{"compound": "YAg3Te3 (10-10) surface", "space_group": "R-3, #148", "system": "outermost layer half a plane of YAg3Te3, subsurface YAg3Te3", "method": "r2SCAN+rVV10", "empty surface states below conduction bottom [eV]": 0.15, "tensile surface stress averaged over directions [N/m]": -0.1}
{"compound": "C8H12MnN10O2 (0 1 0) surface", "space_group": "Cc, #9", "system": "outermost layer H, subsurface H, H, H, 2 C, NH, N (out of ON2), C, C, H, N, ON (out of ON2), N, Mn and H", "method": "r2SCAN+rVV10", "empty surface states below conduction bottom [eV]": 0.12, "tensile surface stress averaged over directions [N/m]": 0.1}
{"compound": "Pt3V2S8 (1 0 0) surface", "space_group": "Pbam, #55", "system": "outermost layer S, subsurface Pt, S, S, V and S", "method": "r2SCAN", "empty surface states below conduction bottom [eV]": 0.17, "tensile surface stress averaged over directions [N/m]": 0.0}
{"compound": "C6H8Ag2N4O6S (1 -1 1) surface", "space_group": "P-1, #2", "system": "outermost layer Ag (out of AgC2HSO), subsurface HN (out of HNO), O, CN, O (out of HNO), C2HSO (out of AgC2HSO) and 2 H", "method": "r2SCAN+rVV10", "empty surface states below conduction bottom [eV]": 0.23, "tensile surface stress averaged over directions [N/m]": 0.0}
{"compound": "VSe (11-20) surface", "space_group": "P63/mmc, #194", "system": "outermost layer Se, subsurface V", "method": "r2SCAN", "empty surface states below conduction bottom [eV]": 0.45, "tensile surface stress averaged over directions [N/m]": 0.5}
{"compound": "ordered MgSe0.2S0.8 (1 1 0) surface", "space_group": "I4/mmm, #139", "system": "outermost layer Mg5SeS4, subsurface Mg5SeS4", "method": "r2SCAN", "empty surface states below conduction bottom [eV]": 0.13, "tensile surface stress averaged over directions [N/m]": 1.6}
{"compound": "C16H26Cu2N4O12 (0 1 0) surface", "space_group": "P-1, #2", "system": "outermost layer H (out of H2O), subsurface half a plane of H, C, HO (out of H2O) and H", "method": "r2SCAN+rVV10", "empty surface states below conduction bottom [eV]": 0.14, "tensile surface stress averaged over directions [N/m]": 0.0}
{"compound": "BaLa2PdO5 (1 0 1) surface", "space_group": "P4/mbm, #127", "system": "outermost layer La, subsurface 2 O", "method": "r2SCAN", "empty surface states below conduction bottom [eV]": 1.51, "tensile surface stress averaged over directions [N/m]": 0.9}
{"compound": "A-site-ordered spinel CuInCr4S8 (1 1 0) surface", "system": "outermost layer S, subsurface CrS and CuInCr2S4", "method": "r2SCAN", "empty surface states below conduction bottom [eV]": 0.36, "tensile surface stress averaged over directions [N/m]": 0.1}
{"compound": "AuCrS2 (01-15) surface", "space_group": "R-3m, #166", "system": "outermost layer half a plane of Au, subsurface S", "method": "r2SCAN", "empty surface states below conduction bottom [eV]": 0.13, "tensile surface stress averaged over directions [N/m]": 0.5}
{"compound": "tetragonal LaFeAsO (1 0 2) surface", "system": "outermost layer FeO, subsurface As", "method": "r2SCAN", "empty surface states below conduction bottom [eV]": 0.10, "tensile surface stress averaged over directions [N/m]": 0.9}
{"compound": "Bi2Se3", "space_group": "P21/m", "system": "(10-1) surface, ending in Se over Se and Bi", "method": "r2SCAN+rVV10", "empty surface states below conduction bottom [eV]": 0.25, "tensile surface stress averaged over directions [N/m]": 0.0}
{"compound": "Sr3Ga3N5 (1 0 0) surface", "space_group": "P-1, #2", "system": "outermost layer N, subsurface 2 Sr", "method": "r2SCAN", "empty surface states below conduction bottom [eV]": 0.32, "tensile surface stress averaged over directions [N/m]": 0.7}
{"compound": "Ca5As4P4 (1 3 1) surface", "space_group": "C2/m, #12", "system": "outermost layer P, subsurface As", "method": "r2SCAN", "empty surface states below conduction bottom [eV]": 0.27, "tensile surface stress averaged over directions [N/m]": 0.6}
{"compound": "C30H28Co2N6O10", "space_group": "P-1", "system": "(100) surface, ending in H (out of CH2) over HO (out of C2H3O), O, H (out of CoHO), CoO (out of CoHO), CH, H, CHNO, CN, CH, C2H2 (out of C2H3O), C, C, CHNO, CH2, CH (out of CH2) and 2 C", "method": "r2SCAN+rVV10", "empty surface states below conduction bottom [eV]": 0.29, "tensile surface stress averaged over directions [N/m]": 0.0}
{"compound": "Ni2Ge3O8", "space_group": "C2/m", "system": "(100) surface, ending in Ni over 2 O", "method": "r2SCAN+U", "empty surface states below conduction bottom [eV]": 0.25, "tensile surface stress averaged over directions [N/m]": -1.3}